Calculated properties

clean InN(000-1)-(2×2) with In adatoms, reaction GaCl3(g) → GaCl2* + Cl* (dissociative adsorption; GaCl2 goes to the In adatom and Cl to the N rest atom) at an adatom and the nearest rest atom (bare In and bare N), in-plane supercell area 1.30 nm²
functional: r2SCAN+rVV10
length of the newly formed Ga-In bond in the product: 2.58 angstrom
length of the newly formed Cl-N bond in the product: 1.77 angstrom